Simulation summary

At the one-shot HSE06 on r2SCAN+rVV10 orbitals and geometries level, a free-standing cubic (P-43m) ZrO2(111) slab with 4 cation layers (bare slab, symmetry preserved) (remark: not checked against measurements; keeps its phase only while its symmetry is held; the k-mesh can miss a band edge) shows an electron affinity from the bulk band edge for the surface with the higher vacuum level of 2.51 eV and an electron affinity from the bulk CBM at the surface with the lower vacuum level of 2.45 eV.
At the HSE06 on r2SCAN+rVV10 geometries level, an unsupported (100) nanosheet comprising 6 cationic layers of m-Hf0.5Zr0.5O2 (P21/c) (alternating planes of hafnium and zirconium, uptake of 1 H2O per 27 Å² cell on each face) (remark: not checked against measurements; sensitive to the arrangement of H; the k-mesh can miss a band edge) shows an Eea relative to the bulk conduction-band edge (mean of both sides) of 2.33 eV.
At the r2SCAN+rVV10 level, an antipolar o-HfO2 (100) film (Pbca, freestanding, 6 cation layers thick) (hkl in the 10.0 × 5.2 × 5.0 Å cell setting, NH-for-O substitution at 1 per 26 Å² on each face) (remark: not checked against measurements; sensitive to the arrangement of H; the k-mesh can miss a band edge) shows an Eea relative to the bulk conduction-band edge (mean of both sides) of 2.20 eV.
At the HSE06 on r2SCAN+rVV10 geometries level, anatase TiO2 (110) (bulk I41/amd, free-standing slab, 6 cation layers) (uncovered surfaces) (remark: not checked against measurements; the k-mesh can miss a band edge) shows an Eea relative to the bulk conduction-band edge (mean of both sides) of 4.21 eV.